Compound & Symmetry & System & Theory & Remark & Mean electron mass [m_e] \\
\hline
MgGeNP & P3m1, trigonal & +2% [11-20] uniaxial strain & DFT-PBEsol & - & 0.29 \\
Mg$_3$H$_4$O$_5$ & P-3m1, trigonal & +1.6% [1-100] uniaxial strain & PBEsol+D3 & - & 0.41 \\
monoclinic disodium carbonate & - & - & revPBE+D3 & - & 0.63 \\
HfSi$_5$N$_8$ & R-3m, rhombohedral & lattice fixed to that of GeSi$_5$N$_8$ & DFT (r2SCAN) & - & 0.46 \\
ordered Sn$_{0.75}$Ge$_{0.25}$S$_2$ & P2/m, monoclinic & lattice fixed to that of Sn$_3$GeSe$_8$ & rev-vdW-DF2 & - & 0.21 \\
Ba4Zr3SnO12 & P4/mmm & +1% biaxial strain in the (001) plane & DFT-PBEsol & - & 0.59 \\
CaGe2O5 & P-1 & +1.5% uniaxial strain along [010] & DFT-PBE & - & 0.34 \\
ordered LiCd$_{0.5}$Zn$_{0.5}$F$_3$ & R3, rhombohedral & -1.5% (11-20) biaxial strain & DFT-PBE & - & 0.53 \\
HfTi3O8 & C2/m & -1.5% uniaxial strain along [001] & DFT (r2SCAN) & - & 0.97 \\
SnSi2O6 & C222 & - & DFT-PBE & - & 0.65 \\
In2Ga2AlN5 & I-4m2 & - & DFT (r2SCAN) & - & 0.14 \\
Pb2HfTiS6 & Pmm2 & at 2 GPa & DFT-PBEsol & doubtful & 0.43 \\
ordered PbHf$_{0.5}$Ti$_{0.5}$O$_3$ & P4/mmm, tetragonal & - & r²SCAN+rVV10 & doubtful: the differences between the cells may be largely numerical noise or rounding & 0.80 \\
LiNbO$_3$ (lithium metaniobate) & C2/m, monoclinic & -0.5% [010] uniaxial strain & r²SCAN+rVV10 & - & 1.32 \\
CdF$_2$ (cadmium difluoride) & - & isolated sheet, in-plane strain: +1%, biaxial & WC & - & 0.56 \\
HfSiO$_4$ (hafnium(IV) silicate) & P6$_3$mc, hexagonal & - & r²SCAN+rVV10 & - & 0.64 \\